First-principles data

* bare α-Al2O3(0001), reaction Al* + HfCl4(g) → [1 Hf in Al's place, with 1 Cl adsorbed]* + AlCl3(g) at a top Al atom (originally bonded to 3 O), 1.37 nm² cell: ωB97M-V//r²SCAN+rVV10 (remark: not checked against measurements) reaction energy of the conversion -0.49 eV
* adsorbate-free m-HfO2(-111), reaction Hf* + SnCl4(g) → [1 Sn in Hf's place]* + HfCl4(g) at a top Hf atom (originally bonded to 6 O), 1.31 nm² supercell: HSE06-D3(BJ)//r²SCAN+rVV10 (remark: not checked against measurements) reaction energy of the conversion 1.96 eV